First-principles data

crystal	space group	theory	result
F6MgPb	R-3	r2SCAN+rVV10	bulk modulus 33 GPa
SrZnIn	P63/mmc	r2SCAN	bulk modulus 37 GPa
HIrMn3	R-3m	r2SCAN	volume 11.5 Å³ per atom
Cd4CuLa5	P4/mmm	r2SCAN	density 6.91 g/cm³; energy above competing phases 16 meV/atom; cohesive energy 3.10 eV/atom; states at Fermi level 0.90 per eV per atom